Calculated properties

r2SCAN+rVV10 predicts that beryllium aluminium silicate [P6/mcc] has a cohesive energy of 6.53 eV per atom.
r2SCAN+rVV10 gives AgIn3K2Se6 [C2/c] a cohesive energy of 3.34 eV per atom.
DFT-r2SCAN gives TlCuSe2 [I-42d] a cohesive energy of 3.06 eV per atom.
DFT-r2SCAN gives gamma'-molybdenum monocarbide a cohesive energy of 6.55 eV per atom.
DFT-r2SCAN gives kagome Fe3Sn2 a cohesive energy of 4.01 eV per atom.
DFT-r2SCAN gives La3Se4 [I-43d] a cohesive energy of 5.43 eV per atom.
DFT-r2SCAN gives CsCl-type thallium monobromide a cohesive energy of 2.68 eV per atom. As measured, it has a cohesive energy of 2.389 eV per atom (CsCl type).
RPA gives rhodium monosilicide [P2_1/c] (structure relaxed at the r²SCAN level) a cohesive energy of 5.81 eV per atom.